{"formula": "InAl2NSb2", "sg": "Cm", "xc": "DFT-PBEsol", "ΔH_f [eV atom⁻¹]": -0.2}
{"formula": "CdSnAsSb", "sg": "Cc", "xc": "DFT-PBEsol", "ΔH_f [eV atom⁻¹]": 0.0}
{"formula": "YPd4Ag", "sg": "F-43m", "xc": "hybrid DFT (HSE06)", "calculated bandgap energy [eV]": 0.0}
{"formula": "SnSiO4", "sg": "Cmmm", "case": "-1% uniaxial strain along [001]", "xc": "DFT (r2SCAN)", "strain energy per atom [meV/atom]": 1.349, "stress along the uniaxial loading direction (positive for tension) [GPa]": -4.120}
{"formula": "intermetallic TiCr2", "sg": "Fd-3m", "case": "+0.5% uniaxial strain along [111]", "xc": "PET-OMat-S (machine-learned potential)", "remark": "without LO-TO splitting", "highest phonon wavenumber at q = 0 (without LO–TO splitting) [cm^-1]": 413}
{"formula": "intermetallic TaVMn4Ga2", "sg": "I4/mmm", "xc": "MS0", "remark": "doubtful", "calculated bandgap energy [eV]": 0.0}
{"formula": "CsCu2BiCl6", "sg": "R-3", "case": "-2% uniaxial strain along [0001]", "xc": "DFT (r2SCAN)", "lowest zone-center optical phonon frequency (negative if imaginary) [cm^-1]": 23.79, "ε_∞ (isotropic average)": 3.322, "n_avg (long-wavelength limit, mean over directions)": 1.823, "birefringence Δn (n_e − n_o)": -0.314}
{"formula": "In3Al2As3Sb2", "sg": "R3m", "case": "+1.5% biaxial strain in the (10-10) plane", "xc": "DFT (r2SCAN)", "strain energy per atom [meV/atom]": 4.165, "average in-plane stress (tensile positive) [GPa]": 1.554}